{"formula": "SnO2:Bi (P42/mnm, 2.08% of Sn sites, [Bi] = 5.7×10²⁰ cm⁻³)", "case": "periodic array of neutral dopants, at the undoped r2SCAN lattice, no spin-orbit coupling", "xc": "LAK on r²SCAN geometries", "remark": "not checked against measurements", "net magnetisation per impurity atom [Bohr magnetons]": 1, "magnetic moment of the bismuth atom [Bohr magnetons]": 0.29, "magnetic moment on the atoms neighboring Bi [Bohr magnetons]": 0.61}
{"formula": "R3m InGaZnO4 with 11.1% of the In atoms replaced by Ti (1.4×10²¹ cm⁻³)", "case": "crystal with Ga and Zn in separate layers, periodic array of neutral dopants, at the undoped r2SCAN lattice, site symmetry m", "xc": "r2SCAN meta-GGA", "remark": "not checked against measurements", "net magnetisation per impurity atom [Bohr magnetons]": 0.65}
{"formula": "4H-SiC (P63mc) with N on 6.25% of the Si sites (3.0×10²¹ cm⁻³)", "case": "periodic array of neutral dopants, site beside 4 C (quasi-cubic), at the undoped r2SCAN lattice, site symmetry m, no spin-orbit coupling", "xc": "TASK on r²SCAN geometries", "remark": "not checked against measurements; another form is close in energy, and other methods may prefer it", "net magnetisation per impurity atom [Bohr magnetons]": 1, "magnetic moment of the nitrogen atom [Bohr magnetons]": 0.39, "magnetic moment on the atoms neighboring N [Bohr magnetons]": 0.19}
{"formula": "R3m InGaZnO4 with 25% of the Zn atoms replaced by Ta (3.1×10²¹ cm⁻³)", "case": "crystal with Ga and Zn in separate layers, periodic array of neutral dopants, at the undoped r2SCAN lattice, site symmetry m, no spin-orbit coupling", "xc": "LAK on r²SCAN geometries", "remark": "not checked against measurements; another form is close in energy, and other methods may prefer it", "net magnetisation per impurity atom [Bohr magnetons]": 1.28, "magnetic moment of the tantalum atom [Bohr magnetons]": 0.83, "magnetic moment on the atoms neighboring Ta [Bohr magnetons]": 0.04}
{"formula": "WS2 (2H polytype, P63/mmc) containing 7.7×10²⁰ Cl atoms per cm³ on 2.08% of its S lattice sites", "case": "bulk layered crystal, periodic array of neutral dopants, at the undoped r2SCAN+rVV10 lattice, no spin-orbit coupling", "xc": "TASK on r²SCAN+rVV10 geometries", "remark": "not checked against measurements; its carriers are neither clearly free nor bound", "net magnetisation per impurity atom [Bohr magnetons]": 0.75, "magnetic moment of the chlorine atom [Bohr magnetons]": 0.03, "magnetic moment on the atoms neighboring Cl [Bohr magnetons]": 0.53}
{"formula": "3C-SiC:Ga (F-43m, [Ga] = 1.8×10²¹ cm⁻³, 3.7% of Si sites)", "case": "periodic array of neutral dopants, at the undoped r2SCAN lattice, no spin-orbit coupling", "xc": "HSE06 on r²SCAN geometries", "remark": "not checked against measurements", "net magnetisation per impurity atom [Bohr magnetons]": 0.27, "magnetic moment of the gallium atom [Bohr magnetons]": 0.02, "magnetic moment on the atoms neighboring Ga [Bohr magnetons]": 0.09}
{"formula": "P63mc 4H-SiC with 1.56% substitution of Si by N (7.6×10²⁰ cm⁻³)", "case": "periodic array of neutral dopants, site beside 4 C (quasi-cubic), at the undoped r2SCAN lattice, site symmetry m, no spin-orbit coupling", "xc": "r2SCAN meta-GGA", "remark": "not checked against measurements; another form is close in energy, and other methods may prefer it", "net magnetisation per impurity atom [Bohr magnetons]": 1, "magnetic moment of the nitrogen atom [Bohr magnetons]": 0.22, "magnetic moment on the atoms neighboring N [Bohr magnetons]": 0.28}
{"formula": "2H-WS2 (P63/mmc) with V on 12.5% of the W sites (2.3×10²¹ cm⁻³)", "case": "bulk layered crystal, periodic array of neutral dopants, at the undoped r2SCAN+rVV10 lattice, no spin-orbit coupling", "xc": "HSE06 on r²SCAN+rVV10 geometries", "remark": "not checked against measurements", "net magnetisation per impurity atom [Bohr magnetons]": 0.91, "magnetic moment of the vanadium atom [Bohr magnetons]": 0.79, "magnetic moment on the atoms neighboring V [Bohr magnetons]": -0.10}
{"formula": "4H-SiC:Bi (P63mc, [Bi] = 1.3×10²¹ cm⁻³, 2.78% of C sites)", "case": "periodic array of neutral dopants, site beside 4 Si (hexagonal), at the undoped r2SCAN lattice, site symmetry 3m, no spin-orbit coupling", "xc": "r2SCAN meta-GGA", "remark": "not checked against measurements; another form is close in energy, and other methods may prefer it", "net magnetisation per impurity atom [Bohr magnetons]": 0.55, "magnetic moment of the bismuth atom [Bohr magnetons]": 0.00, "magnetic moment on the atoms neighboring Bi [Bohr magnetons]": 0.06}
{"formula": "SnO2:W (P42/mnm, 2.08% of Sn sites, [W] = 5.7×10²⁰ cm⁻³)", "case": "periodic array of neutral dopants, at the undoped r2SCAN lattice, no spin-orbit coupling", "xc": "TASK on r²SCAN geometries", "remark": "not checked against measurements; dopant states pin the Fermi level, so the carrier count is an estimate", "net magnetisation per impurity atom [Bohr magnetons]": 1.08, "magnetic moment of the tungsten atom [Bohr magnetons]": 0.94, "magnetic moment on the atoms neighboring W [Bohr magnetons]": -0.16}
{"formula": "P63mc 4H-SiC with 1.56% substitution of C by B (7.6×10²⁰ cm⁻³)", "case": "periodic array of neutral dopants, site beside 4 Si (quasi-cubic), at the undoped r2SCAN lattice, site symmetry 3m, no spin-orbit coupling", "xc": "r2SCAN meta-GGA", "remark": "not checked against measurements; another form is close in energy, and other methods may prefer it; the moment in the relaxation may come from a coarse k-mesh; its carriers are neither clearly free nor bound", "net magnetisation per impurity atom [Bohr magnetons]": 0.17}
{"formula": "4H-SiC:Ga (P63mc, [Ga] = 1.0×10²¹ cm⁻³, 2.08% of C sites)", "case": "periodic array of neutral dopants, site beside 4 Si (hexagonal), at the undoped r2SCAN lattice, site symmetry 3m, no spin-orbit coupling", "xc": "LAK on r²SCAN geometries", "remark": "not checked against measurements; another form is close in energy, and other methods may prefer it", "net magnetisation per impurity atom [Bohr magnetons]": 1, "magnetic moment of the gallium atom [Bohr magnetons]": 0.25, "magnetic moment on the atoms neighboring Ga [Bohr magnetons]": 0.17}